Calculated properties

crystal	space group	functional	magnetisation μ_0M [T]
CsRbPuBr6	P-31c	r2SCAN+rVV10	0.12